First-principles data

Q: What does r2SCAN with a full core hole give for an O atom (neighbours Zn at 1.92 Å (which has 4 O), In at 2.03 Å (5 O), In at 2.08 Å (6 O)) in amorphous indium zinc oxide with an atomic In:Zn ratio of 1:2 (defect-free, quenched sample 2, 1 eV broadening, energy scale calibrated to ZnO's measured peak) (remark: not checked against measurements; a learned potential made the glass)?
A: The peak cross-section of the O K-edge absorption (1st of 2 peaks) is 0.82 Mb and the peak cross-section of the O K-edge absorption (2nd of 2 peaks) is 0.77 Mb.

Task: estimate the ωB97M-V/SMD//B3LYP-D4 result for the silicon nitride wet-etch step in which aqueous HF with HCl breaks the Si-N bond of the model cluster Si(NH$_2$)F$_2$-N(SiH$_3$)$_2$ (3 further explicit waters, etchant at 1 mol/L, its parts already together, associative path) (remark: this method missed its lab check).
Answer: electronic energy of the third intermediate relative to the separated reactants (adduct) -185.5 kJ/mol, electronic energy of the fourth transition state relative to the separated reactants (H transfer) -155.8 kJ/mol, electronic energy of the fourth intermediate relative to the separated reactants (adduct) -165.4 kJ/mol and electronic energy of the product complex relative to the separated reactants -163.6 kJ/mol